Compound & Space group & Functional & Result \\
\hline
Ag$_2$Cl$_8$OsPb & P2/m, #10 & r2SCAN+rVV10 & DOS at the Fermi level (SOC included) 0.33 per eV per atom \\
Ag$_2$LaSn$_2$ & P4/nmm, #129 & r2SCAN & DOS at the Fermi level (SOC included) 0.44 per eV per atom \\
WMo2Te4S2 & P3m1 & r2SCAN+rVV10 & DOS at the Fermi level (SOC included) 0.07 per eV per atom \\
Sr2SbAs2 & P4/mbm & r2SCAN+rVV10 & DOS at the Fermi level (SOC included) 0.57 per eV per atom \\
Ga$_2$Sn$_5$Y$_4$ & P2/m, #10 & r2SCAN & DOS at the Fermi level (SOC included) 0.25 per eV per atom \\
HfZr2AuN & P4/mmm & r2SCAN & DOS at the Fermi level (SOC included) 0.55 per eV per atom \\
Ga$_4$IrY & Pmma, #51 & r2SCAN & DOS at the Fermi level (SOC included) 0.28 per eV per atom \\
ordered Hf$_{0.5}$Zr$_{1.5}$Ni & Fmm2, #42 & r2SCAN & DOS at the Fermi level (SOC included) 0.83 per eV per atom; E$_{coh}$ (SOC) 5.63 eV atom⁻¹ \\